Simulation summary

DFT-PBEsol predicts that MgZrFe4 in F-43m has a largest atomic moment of 1.56 μB, a magnetisation of 0.81 T, a size of the spin polarisation at Fermi level of 27 % and a lead of parallel spins over the best other order of 67 meV per magnetic atom.
r2SCAN+rVV10 gives SiSe3 in P2_1/c a calculated band gap of 1.45 eV.
HSE06, with r2SCAN's spin-orbit correction predicts that CuAlTeSe in Cc (light: 520, lifetime: 1, gap: HSE06, bands: semilocal) has a calculated band gap in the cell of 2.11 eV.
r2SCANh gives Cs9In5Si7O26 in P1 a calculated band gap of 1.97 eV.
DFT-r2SCAN gives ScMg2Si2 in Pmc2_1 a calculated band gap of 0.00 eV.
DFT-r2SCAN gives the (112) face of TiVMnC in I4mm a surface energy of 2.68 J/m².
r2SCAN+U predicts that CuCoInO4 in P-1 has a density of 6.30 g/cm³ and an energy above competing phases of 115 meV/atom.
r2SCAN+rVV10 gives the (1-10) face of NO2 in P-1 a surface energy of 0.21 J/m².
DFT-r2SCAN predicts that LaScHfO5 in Pna21 has a density of 7.44 g/cm³, an energy above competing phases of 258 meV/atom and a cohesive energy of 7.16 eV/atom.
DFT-r2SCAN gives the (021) face of LiClO4 in Pnma a surface energy of 0.20 J/m².
optB86b-vdW predicts that CO2 in P4_2/mnm has a density of 1.68 g/cm³. In experiments on CO2 (solid, Pa-3), the density is 1.565 g/cm³ (193 K).
DFT-r2SCAN predicts that the (131) face of Fe4CoB3 in Cmcm has a surface energy of 2.31 J/m².
DFT-r2SCAN predicts that YTi4N5 in R-3m has an energy of formation of -1.81 eV per atom.
DFT-r2SCAN gives Li2BiO2(IO3) in Pnnm an energy of formation of -1.25 eV per atom.
r2SCAN+rVV10 gives CrTeAt in I4_1md a density of 7.03 g/cm³ and an energy above competing phases of 17 meV/atom.
DFT-r2SCAN predicts that CaAs2Se4 in P2_1/c has an energy of formation of -0.69 eV per atom.
r2SCAN+U predicts that AcCoO3 in C2/c has a volume of 12.4 Å³ per atom.
r2SCAN+rVV10 gives ZnTi2GeS6 in P-3m1 an energy of formation of -0.98 eV per atom.
DFT-r2SCAN predicts that LiCo4CuSi2 in P4/mmm has a shear modulus of 119 GPa and a Young's modulus of 288 GPa.
DFT-r2SCAN gives HfMn2H2 in I-4 a largest atomic moment of 2.77 μB, a magnetisation of 0.00 T, a size of the spin polarisation at Fermi level of 0.00 % and a lead of parallel spins over the best other order of -99 meV per magnetic atom.
r2SCAN+U+rVV10 gives PbTiO2 in C2/m an energy of formation of -2.43 eV per atom.
DFT-r2SCAN gives Hf2TiN4 in C2/m a calculated least direct gap of 1.44 eV.
r2SCAN+rVV10 predicts that La2GeTe4 in P-4m2 (no spin) has an energy of formation of -1.32 eV per atom.
DFT-HSE06 gives Sr4RuO6 in R-3c a calculated band gap of 1.94 eV.